At the DD-PBE0 on HSE06 geometries level, the Ga_Ge–v_Ge complex in Ge (at the measured lattice, charge -2, spin 1/2, about Cs symmetry, nucleus: Ge with 4 Ge at 2.45 to 2.51 Å, 4.47 Å from the atom with the most spin, mean of 2 alike) (remark: probably depends on the cell's size; sensitive to the k-mesh; the isotropic part lacks core polarization) shows an a_iso(⁷³Ge) of -3.89 MHz and a uniaxial part (A∥ − A_iso)/2 of the Ge-73 hyperfine tensor of -0.76 MHz.